Simulation summary

ordered Mg<sub>0.125</sub>Zn<sub>0.875</sub>Se (F-43m), Cr dopant on a Zn site, an ordered alloy, on the 4b site with 4 Se neighbours at a mean 2.47 Å by r²SCAN -> Bader charge of the Cr atom in charge state +2 1.28 e, Bader charge of the Cr atom in charge state +1 1.25 e, Bader charge of the Cr atom in charge state 0 1.12 e, Bader charge of the Cr atom in charge state -1 0.81 e
ordered Mg<sub>0.25</sub>Zn<sub>0.75</sub>Se (P-43m), Cr dopant on a Mg site, an ordered alloy by r²SCAN -> Bader charge of the Cr atom in charge state +2 1.29 e, Bader charge of the Cr atom in charge state +1 1.27 e, Bader charge of the Cr atom in charge state 0 1.12 e, Bader charge of the Cr atom in charge state -1 0.80 e